Simulation summary

AgZrSnS4 (Imma) / HSE06 / computed band gap in the presence of spin-orbit coupling 0.00 eV
Al3TiHf12 (P4/mmm) / r2SCAN / computed band gap in the presence of spin-orbit coupling 0.00 eV
Ba2Au4Zn3Bi (P-4m2) / r2SCAN / computed band gap in the presence of spin-orbit coupling 0.00 eV
CsRb2PuI8 (P2/m) / r2SCAN+U / computed band gap in the presence of spin-orbit coupling 0.00 eV
Ta3Fe8Pt (R3m) / r2SCAN / computed band gap in the presence of spin-orbit coupling 0.00 eV
PdAu6In (Amm2) / r2SCAN / computed band gap in the presence of spin-orbit coupling 0.00 eV
AgSr2Te3 (Cmcm) / r2SCAN+rVV10 / computed band gap in the presence of spin-orbit coupling 0.00 eV
Sn3TiCa4Si4O20 (P-1) / r2SCAN / computed band gap in the presence of spin-orbit coupling 3.77 eV
GaIr5Sc2B2 (P4/mbm) / r2SCAN / computed band gap in the presence of spin-orbit coupling 0.00 eV
SrScCmO4 (Cmc2_1) / r2SCAN / computed band gap in the presence of spin-orbit coupling 3.49 eV
SnMnAgSe4 (Imma) / r2SCAN / computed band gap in the presence of spin-orbit coupling 0.00 eV
Co6HfLaB4 (Pmmm) / r2SCAN / computed band gap in the presence of spin-orbit coupling 0.00 eV
Pt2Ba6AsI3 (C2/m) / r2SCAN+rVV10 / computed band gap in the presence of spin-orbit coupling 0.00 eV
Ba10Bi4O3 (I4/mmm) / HSE06 / computed band gap in the presence of spin-orbit coupling 0.00 eV
InPtPd4Ge (P4/mmm) / r2SCAN / computed band gap in the presence of spin-orbit coupling 0.00 eV
ZrInTe (P4/nmm) / HSE06 / computed band gap in the presence of spin-orbit coupling 0.00 eV